Crystal, Symmetry, Case, Method, Remark, Result
TiB, Pnma, -, DFT (PBE), -, density of electronic states g(E) within roughly 0.2 eV on either side of the Fermi level 0.489 states/eV per atom
CoFe2Mn2, "C2/m, #12", -, RPBE, -, density of electronic states g(E) within roughly 0.2 eV on either side of the Fermi level 1.227 states/eV per atom; near-E_F spin polarization 26.72 %; maximum spin magnetic moment on a single atom 2.281 μ_B
BaPtGe, P213, "(001) surface, 13.7 Å film", DFT (PBE), -, density of electronic states g(E) within roughly 0.2 eV on either side of the Fermi level 0.444 states/eV per atom
hcp Ru, "P63/mmc, #194", "(10-10)-oriented surface, 7.1 Å thin film", DFT (PBE), -, density of electronic states g(E) within roughly 0.2 eV on either side of the Fermi level 1.462 states/eV per atom
Ca2AgZn, Amm2, "(010) surface, 4.0 Å film", DFT (PBE), -, density of electronic states g(E) within roughly 0.2 eV on either side of the Fermi level 0.596 states/eV per atom
γ''-FeN, -, "(110)-oriented surface, 7.4 Å thin film", r2SCAN meta-GGA, doubtful, density of electronic states g(E) within roughly 0.2 eV on either side of the Fermi level 0.488 states/eV per atom
ReSTe, R3m, -, DFT (PBE), -, density of electronic states g(E) within roughly 0.2 eV on either side of the Fermi level 0.818 states/eV per atom; mean magnitude of the group velocity on the Fermi surface 2.890 10⁵ m/s
Hf2ZrSe4Te2, C2/m, "sheet, 1 layer", optB88-vdW, doubtful, density of electronic states g(E) within roughly 0.2 eV on either side of the Fermi level 0.121 states/eV per atom
CInTi2 MAX phase, -, "(11-20)-oriented surface, 4.7 Å thin film", DFT (PBEsol), -, density of electronic states g(E) within roughly 0.2 eV on either side of the Fermi level 0.855 states/eV per atom
NNbTa, "P4/nmm, #129", "(100)-oriented surface, 4.7 Å thin film", DFT-LDA, -, density of electronic states g(E) within roughly 0.2 eV on either side of the Fermi level 0.803 states/eV per atom
hexagonal Si2Ta, -, "(0001)-oriented surface, 8.7 Å thin film", revPBE, -, density of electronic states g(E) within roughly 0.2 eV on either side of the Fermi level 0.735 states/eV per atom
CSTiZr, "R3m, #160", "(11-20)-oriented surface, 5.0 Å thin film", RPBE, -, density of electronic states g(E) within roughly 0.2 eV on either side of the Fermi level 0.545 states/eV per atom